Calculations on AgCuGe₂Te₄ (Fmm2) with r2SCAN+rVV10 yield a Vzz(Ag) of 1.86 ×10²¹ V/m², an EFG asymmetry parameter η at the Ag site of 0.88, a Vzz(Cu) of 1.80 ×10²¹ V/m², an EFG asymmetry parameter η at the Cu site of 0.48, a size of the Cu NMR quadrupolar coupling CQ of 9.56 MHz and a highest nuclear quadrupole resonance frequency of copper of 4.96 MHz.
Calculations on Tl2Hg2PaI6 (C2/m) with r2SCAN+rVV10 yield a Vzz(Tl) of 8.25 ×10²¹ V/m² and an EFG asymmetry parameter η at the Tl site of 0.65.
Calculations on Ag(O₂)F (Cmcm) with r2SCAN+rVV10 yield a Vzz(Ag) of -11.9 ×10²¹ V/m², an EFG asymmetry parameter η at the Ag site of 0.52, a Vzz(O) of 15.1 ×10²¹ V/m², an EFG asymmetry parameter η at the O site of 0.02, a size of the O NMR quadrupolar coupling CQ of 9.36 MHz and a highest nuclear quadrupole resonance frequency of oxygen of 2.81 MHz.
Calculations on KTlGeSeS₂ (P1̄) with r2SCAN+rVV10 yield a Vzz(K) of 1.49 ×10²¹ V/m², an EFG asymmetry parameter η at the K site of 0.10, a size of the K NMR quadrupolar coupling CQ of 2.18 MHz, a highest nuclear quadrupole resonance frequency of potassium of 1.09 MHz, a Vzz(Tl) of -11.2 ×10²¹ V/m² and an EFG asymmetry parameter η at the Tl site of 0.32.